Calculated properties

| Compound | Symmetry | System | Functional | Remark | m_e* [m0] | expt. |
|---|---|---|---|---|---|---|
| CsCl-type sodium iodide | - | - | r2SCAN | - | 0.27 | - |
| Sn5GeSi10 | P2 | - | mBJ | - | 0.27 | - |
| SiO2 (silica) | I4/mmm | external pressure of 12 GPa | PBE | - | 0.63 | SiO2 (amorphous): electron mass 0.5 m_e (film, tunnelling effective mass, thermally grown thin oxide, Fowler-Nordheim tunnelling) |
| TiSnSr2O6 | Fm-3m | - | PBE | doubtful | 3.26 | - |
| AgAlS2 (silver aluminium sulfide) | P3m1 | +1% uniaxial deformation along [1-100] | PBEsol | doubtful | 0.37 | - |
| MoSSe | - | atomically thin sheet, +0.8% in-plane uniaxial strain perpendicular to the shortest lattice vector | PBE | - | 0.51 | - |
| beta-zirconium nitride chloride | - | - | r2SCAN | - | 0.81 | - |
| TiCuLi2NaSe4 | P-42m | - | LDA | - | 1.16 | - |
| LaLuSe3 | P21/m | - | r2SCAN | - | 0.57 | - |
| BaSrHf2O6 | Pmm2 | +3% biaxial strain in the (100) plane, other dimensions held | PBE | doubtful | 0.91 | - |
| TaAlCl8 | P2 | - | PBE | doubtful | 4.19 | - |
| cubic perovskite LAO | - | - | PBE+D3(BJ) | - | 0.56 | - |
| Ga3PAs2 | Cmc2_1 | lattice fixed to that of Al3PAs2 | r2SCAN | - | 0.16 | - |
| TiGe3O8 | Immm | - | PBEsol | doubtful | 1.18 | - |
| ZnPbSe2 | P6_3mc | - | PBE | - | 0.26 | - |
| ordered In0.5Ga0.25Al0.25P | P-4m2 | biaxial ε_∥ = +1%, (001) plane | LDA | - | 0.11 | - |
| ordered In0.25Ga0.75S | P3m1 | - | LDA | - | 0.16 | - |
| ordered W0.5Mo0.5S1.5Se0.5 | Cm | biaxial ε_∥ = +1.5%, (100) plane | r²SCAN+D3(BJ) | doubtful | 0.55 | - |
| ordered TiPtS3.5Se0.5 | Cm | lattice fixed to that of Sn2Pt2S7Se | PBEsol | - | 0.50 | - |
| ordered Ge0.5Si2.5N4 | I-4 | - | r2SCAN | - | 0.69 | - |
| SiPCl | P1 | - | PBEsol+D3(BJ) | doubtful | 0.94 | - |
| ScLu2LaO6 | P3m1 | - | WC | - | 1.27 | - |
| Na5InS4 | P21/m | - | PBEsol | - | 0.27 | - |
| LiCuCl2 | R-3m | at 12 GPa | r²SCAN+D3(BJ) | - | 0.78 | - |
| La2Zr2O7 (lanthanum zirconate) | Fd-3m | - | PBE | - | 1.03 | - |
| BaSi6N8 | Imm2 | +5.4% shear strain between [001] and [010] | PBEsol | - | 1.04 | - |
| ordered W0.75Mo0.25S1.75Se0.25 | P3m1 | uniaxial [1-100] strain of -1.5%, laterally clamped | PBE | doubtful | 0.57 | - |
| GaInO3 | R-3 | strained +1.12% in shear between [1-100] and [11-20] | r2SCAN | - | 0.20 | - |
| SnZrSr2O6 | Pmm2 | - | rSCAN | - | 0.33 | - |
| ordered Sc0.5Al0.5N | Cm | lattice fixed to that of ScGaN2 | LDA | - | 0.84 | - |
| YGa2AlN4 | R3m | - | PBE | - | 0.32 | - |
| LiGaBr4 (lithium tetrabromogallate) | Cmmm | lattice fixed to that of LiAlBr4 | r2SCAN | doubtful | 0.46 | - |